DFT results

With DFT-LDA, we obtain for KRb3Pt2H4 (P-4m2) a heat of formation of -0.33 eV atom⁻¹. With r²SCAN, we obtain for FeCo (Amm2) (remark: doubtful: it relaxed to a cell whose proportions differ from the given one's by over 8%) a heat of formation of 0.04 eV atom⁻¹. With MS1, we obtain for Ag2SnCdCl6 (R3) a heat of formation of -0.77 eV atom⁻¹. Calculations on TiTaGe (I4/mmm) with optB86b-vdW (remark: doubtful: it includes the strain energy of another functional's geometry) yield a heat of formation of -0.48 eV atom⁻¹. With r²SCAN, we obtain for SrSbNO2 (Ima2) a heat of formation of -1.51 eV atom⁻¹. Calculations on Ta2HfMoP4 (P3m1) with PET-MAD-S 1.6 (machine-learned potential) yield a heat of formation of -0.99 eV atom⁻¹. Calculations on CsKCd2OSe2 (Cm) with HSE yield a heat of formation of -1.08 eV atom⁻¹. With DFT-LDA, we obtain for Ti4CuZn (P4/mmm) (remark: doubtful: it includes the strain energy of another functional's geometry) a heat of formation of -0.13 eV atom⁻¹. With GGA-PBEsol, we obtain for Mn2FeB2 (Cmmm) a heat of formation of -0.39 eV atom⁻¹. Calculations on CaThBr6 (C2/m) with r2SCAN+rVV10 (remark: doubtful: it includes the strain energy of another functional's geometry) yield a heat of formation of -2.28 eV atom⁻¹. With GGA-PBEsol, we obtain for Rb2NaKH4 (Cmmm) a heat of formation of -0.15 eV atom⁻¹. With HSE, we obtain for Zr6CuSi2 (P-62m) a heat of formation of -0.51 eV atom⁻¹.